NdRh2Ge2 [I4/mmm] by r2SCAN → D_calc 9.10 g cm⁻³, energy above the convex hull of competing phases -64 meV atom⁻¹, electronic density of states at the Fermi level N(EF) 0.53 per eV per atom